DFT results

[DFT-PBE] ZrPtS2Te2 in Pm, #6, 2D form, 1-layer (remark: doubtful): work function Φ = 4.30 eV
[DFT-PBEsol] (010)-oriented Ba2Bi2O2Se3 surface in C2/m, #12, film 4.2 angstroms in thickness: conduction band minimum below the vacuum level = 2.72 eV
[DFT-r2SCAN] SnGeSi in P3m1, #156: a = 4.179 angstrom, lattice constant c = 20.42 angstrom
[MACE-MPA-0 (machine-learned potential)] CSi7 in P-4m2, #115, C-site P (P_C), site fraction 1/4: energy of substitution = -1.66 eV
[MACE-MPA-0 (machine-learned potential)] Ge7C in P-43m, #215: atomic volume = 19.9 Å³ per atom
[DFT-r2SCAN] CdSe, (10-10) film, about 11 Å thick, with Te for the outermost Se: conduction band minimum below the vacuum level = 4.03 eV
[DFT (LDA)] B2O3 in R-3c, #167: calculated bandgap = 4.35 eV [lab value: B2O3 (α, hexagonal, P3121): band gap 9.0 eV]
[HSE06@PBE] (100)-oriented Mg3H2Cl4 surface in I4/mmm, #139, film 14.6 angstroms in thickness: valence band maximum below the vacuum level = 8.27 eV